formula; space group; case; functional; result
Cl2PtTe; P2_1/m, No. 11; -; r2SCAN+rVV10; "lattice parameter a 7.485 Å; b lattice parameter 3.711 Å; cell length c 7.849 Å"
ScSeZr; P4/nmm, No. 129; -; DFT-r2SCAN; "lattice parameter a 3.821 Å; cell length c 8.966 Å; calculated density 5.459 g cm⁻³; nearest-neighbor distance averaged over all atoms 2.762 Å; minimum distance between any two atoms 2.757 Å"
Al2B2P3Sb; R3m; -; DFT-r2SCAN; "lattice parameter a 3.669 Å; cell length c 36.56 Å; calculated density 3.392 g cm⁻³; nearest-neighbor distance averaged over all atoms 2.125 Å; minimum distance between any two atoms 1.939 Å"
Ca6YSe8; I4/mmm; Hf substituting for Ca, 1 in 12; DFT-r2SCAN; "lattice parameter a 8.287 Å; cell length c 11.81 Å; average distance from the impurity site to the 6 nearest atoms 2.729 Å; change in average atomic volume -2.025 %"